{"compound": "Si(100)-(2×1):Cl with one Cl on each dimer atom", "system": "etch step (*Ge)SiCl3 + Cl(g) → *Ge• + SiCl4(g) (Cl• breaking the last Si-Ge back bond, from the Si side; once the site has reacted with 2 Cl2; Ge in place of three of the site's Si neighbours), periodic surface cell, 1.18 nm² in area", "method": "r2SCAN+rVV10", "remark": "includes the strain of a crowded layer; other bonds change too; without the halogen atom's spin-orbit coupling", "zero-point correction to the reaction energy (from the separated reactants to the separated products) [eV]": 0.02}